Calculations on Au3CuNi8 (space group P-6m2) with EAM (force field) yield a G_VRH of 27.58 GPa, an isotropic Young's modulus in the Voigt–Reuss–Hill (VRH) scheme of 77.48 GPa, an elastic stiffness constant C11 of 206.7 GPa, an elastic stiffness constant C12 of 146.9 GPa, an elastic stiffness constant C13 of 57.05 GPa and an elastic stiffness constant C33 of 281.8 GPa.